Simulation summary

r2SCAN+rVV10 predicts that the reaction O-H* + GaMe3 → O-GaMe2* + CH4 (GaMe3 = trimethylgallium) at a full inhibitor layer of aniline (bound by aniline + OH* → C6H6N* + H2O; 4.2 per nm²) on amorphous HfO2 with 6.7 OH per nm² (1.19 nm² cell) (remark: one patch of a glass that a learned potential made) has a reacting H–C bond distance at the saddle point of 1.35 Å, a reacting Ga–O bond distance at the saddle point of 2.03 Å, a reacting O–H bond distance at the saddle point of 1.30 Å and a reacting Ga–C bond distance at the saddle point of 2.16 Å.